First-principles data

Q: What does SOGGA give for intermetallic NiAuSn6(11-20) (R-3) (12.7 Å film)?
A: The near-Fermi-level density of states (DOS, window half-width ≈ 0.2 eV) is 0.486 states/eV per atom.

Q: What does DFT (PBEsol) give for BaRh2GeP(100) (I4mm) (4.0 Å film) (remark: doubtful)?
A: The near-Fermi-level density of states (DOS, window half-width ≈ 0.2 eV) is 0.651 states/eV per atom.

Q: What does optPBE-vdW give for zirconium titanium vanadium nitride (Zr2TiVN4) (R3m)?
A: The near-Fermi-level density of states (DOS, window half-width ≈ 0.2 eV) is 0.495 states/eV per atom.

Q: What does r²SCAN+D3(BJ) give for SrIrZn2 (P63/mmc)?
A: The near-Fermi-level density of states (DOS, window half-width ≈ 0.2 eV) is 0.530 states/eV per atom.

Task: estimate the DFT (LDA) result for a (001) film of intermetallic TiRh (about 8 Å thick, with Ni for the outermost Rh).
Answer: near-Fermi-level density of states (DOS, window half-width ≈ 0.2 eV) 1.025 states/eV per atom

Task: estimate the r²SCAN+D3(BJ)-ATM result for intermetallic TiAu3Zn2 (P4/mmm).
Answer: near-Fermi-level density of states (DOS, window half-width ≈ 0.2 eV) 0.428 states/eV per atom, spin polarization near E_F 8.72 % and largest atomic spin magnetic moment 0.849 μB

Q: What does vdW-DF2 give for chromium phosphide (CrP4) (C2/c)?
A: The near-Fermi-level density of states (DOS, window half-width ≈ 0.2 eV) is 0.146 states/eV per atom.

Q: What does DFT (r2SCAN) give for the (11-20) face of tungsten molybdenum germanide (WMoGe2) (P-6m2) (11.1 Å film)?
A: The near-Fermi-level density of states (DOS, window half-width ≈ 0.2 eV) is 0.383 states/eV per atom.

Task: estimate the HSEsol result for Zr3SiN (Cmcm).
Answer: near-Fermi-level density of states (DOS, window half-width ≈ 0.2 eV) 0.364 states/eV per atom

Task: estimate the DFT (PBEsol) result for titanium chromium nitride (Ti3CrN4) (R-3m).
Answer: near-Fermi-level density of states (DOS, window half-width ≈ 0.2 eV) 0.367 states/eV per atom, spin polarization near E_F -9.33 %, G_Hill 192.7 GPa, Hill-averaged Young's modulus 475.3 GPa, elastic tensor component C11 557.4 GPa and elastic tensor component C12 166.1 GPa

Task: estimate the r²SCAN+rVV10 result for intermetallic AuCu3Al2(001) (I41/amd) (11.5 Å film) (remark: doubtful).
Answer: near-Fermi-level density of states (DOS, window half-width ≈ 0.2 eV) 0.376 states/eV per atom

Task: estimate the DFT (PBEsol) result for intermetallic WMoAl2(110) (P4mm) (9.1 Å film).
Answer: near-Fermi-level density of states (DOS, window half-width ≈ 0.2 eV) 0.512 states/eV per atom

Q: What does r²SCAN+rVV10 give for intermetallic Li2NiIn (F-43m)?
A: The near-Fermi-level density of states (DOS, window half-width ≈ 0.2 eV) is 0.450 states/eV per atom and the mean Fermi velocity ⟨v_F⟩ is 7.050 10⁵ m/s.

Task: estimate the v2-sregTM result for intermetallic Sc2NiCu6(100) (C2/m) (10.9 Å film).
Answer: near-Fermi-level density of states (DOS, window half-width ≈ 0.2 eV) 0.508 states/eV per atom

Task: estimate the DFT (PBEsol) result for calcium nickel aluminum silicide (Ca3NiAl3Si2) (P-62m) (remark: doubtful).
Answer: near-Fermi-level density of states (DOS, window half-width ≈ 0.2 eV) 0.456 states/eV per atom

Task: estimate the DFT (r2SCAN) result for zirconium titanium nitride (Zr3Ti2N5) (Immm).
Answer: near-Fermi-level density of states (DOS, window half-width ≈ 0.2 eV) 0.358 states/eV per atom

Q: What does DFT (r2SCAN) give for a (010) film of iron carbide (Fe2C) (about 10 Å thick, with Ni for the outermost Fe)?
A: The near-Fermi-level density of states (DOS, window half-width ≈ 0.2 eV) is 0.503 states/eV per atom, the spin polarization near E_F is -19.06 % and the largest atomic spin magnetic moment is 2.624 μB.

Task: estimate the DFT (PBEsol) result for Ba4AsSe2(110) (Cmcm) (8.7 Å film) (remark: doubtful).
Answer: near-Fermi-level density of states (DOS, window half-width ≈ 0.2 eV) 0.678 states/eV per atom

Task: estimate the HSE12 result for a (10-10) film of VMoSi (about 12 Å thick (on the ordered crystal's own axes), with Hf for the outermost V).
Answer: near-Fermi-level density of states (DOS, window half-width ≈ 0.2 eV) 0.249 states/eV per atom

Q: What does r²SCAN+rVV10 give for intermetallic NbRh3(311) (Pm-3m) (5.8 Å film)?
A: The near-Fermi-level density of states (DOS, window half-width ≈ 0.2 eV) is 0.996 states/eV per atom.

Task: estimate the optB86b-vdW result for the (100) face of calcium iridium platinum silicide (CaIrPtSi2) (P4/nmm) (4.1 Å film).
Answer: near-Fermi-level density of states (DOS, window half-width ≈ 0.2 eV) 0.323 states/eV per atom

Q: What does HISS give for intermetallic Co3Pd (I4/mmm)?
A: The near-Fermi-level density of states (DOS, window half-width ≈ 0.2 eV) is 0.457 states/eV per atom, the spin polarization near E_F is -56.97 % and the largest atomic spin magnetic moment is 2.041 μB.

Q: What does DFT (PBEsol) give for the (110) surface of ZrTaIr2 (P4/mmm) (4.2 Å film)?
A: The near-Fermi-level density of states (DOS, window half-width ≈ 0.2 eV) is 1.049 states/eV per atom.

Task: estimate the DFT (PBEsol) result for intermetallic Rh6CuAl5(010) (Cmmm) (6.3 Å film).
Answer: near-Fermi-level density of states (DOS, window half-width ≈ 0.2 eV) 0.624 states/eV per atom

Task: estimate the DFT (LDA) result for intermetallic YRhPdIn (F-43m).
Answer: near-Fermi-level density of states (DOS, window half-width ≈ 0.2 eV) 0.680 states/eV per atom and mean Fermi velocity ⟨v_F⟩ 4.815 10⁵ m/s

Q: What does DFT (r2SCAN) give for rock-salt NpTe?
A: The near-Fermi-level density of states (DOS, window half-width ≈ 0.2 eV) is 2.469 states/eV per atom, the mean Fermi velocity ⟨v_F⟩ is 1.125 10⁵ m/s, the spin polarization near E_F is 84.99 % and the largest atomic spin magnetic moment is 4.215 μB.

Task: estimate the r²SCAN+SOC result for intermetallic Hf3TaRh2(110) (P4/mmm) (4.6 Å film).
Answer: near-Fermi-level density of states (DOS, window half-width ≈ 0.2 eV) 0.802 states/eV per atom

Task: estimate the DFT (PBEsol) result for intermetallic YScPt (P-62m).
Answer: near-Fermi-level density of states (DOS, window half-width ≈ 0.2 eV) 1.054 states/eV per atom, G_Hill 25.88 GPa, Hill-averaged Young's modulus 71.26 GPa, elastic tensor component C11 133.1 GPa, elastic tensor component C12 91.79 GPa and elastic tensor component C13 69.85 GPa

Q: What does hybrid DFT (HSE06) give for the (101) surface of SrCu4Sn2 (I4/mcm) (5.6 Å film)?
A: The near-Fermi-level density of states (DOS, window half-width ≈ 0.2 eV) is 0.390 states/eV per atom.

Q: What does HSE03 give for the (100) surface of Pd4Au5 (I4/mmm) (17.0 Å film)?
A: The near-Fermi-level density of states (DOS, window half-width ≈ 0.2 eV) is 0.344 states/eV per atom.

Task: estimate the MGGAC result for Heusler TaNi2Al(110) (6.3 Å film).
Answer: near-Fermi-level density of states (DOS, window half-width ≈ 0.2 eV) 0.863 states/eV per atom

Task: estimate the r²SCAN+rVV10 result for intermetallic Sc3RhNi2(110) (P4/mmm) (6.6 Å film).
Answer: near-Fermi-level density of states (DOS, window half-width ≈ 0.2 eV) 0.680 states/eV per atom